Q: What does DFT (PBEsol) give for S₂W in P2₁/c?
A: The shortest interatomic distance involving W is 2.326 Å.